{"compound": "AgBaSi", "system": "film with its surfaces parallel to the (11-20) planes, film thickness ~11 Å, plane indexed on the ordered lattice, Au replacing the outermost Ag atoms", "method": "GGA-PBEsol", "density of electronic states g(E) within roughly 0.2 eV on either side of the Fermi level [states/eV per atom]": 0.837}
{"compound": "AuTi4C2Sb", "space_group": "#187", "method": "r2SCAN+SOC", "density of electronic states g(E) within roughly 0.2 eV on either side of the Fermi level [states/eV per atom]": 0.551}
{"compound": "VSn2Se6", "space_group": "R-3", "system": "sheet, 1 layer", "method": "TM", "remark": "not the ground state; doubtful", "density of electronic states g(E) within roughly 0.2 eV on either side of the Fermi level [states/eV per atom]": 0.388}
{"compound": "Nb4Ir5Zn", "space_group": "P4/mmm", "method": "vdW-DF3-opt1", "density of electronic states g(E) within roughly 0.2 eV on either side of the Fermi level [states/eV per atom]": 0.782}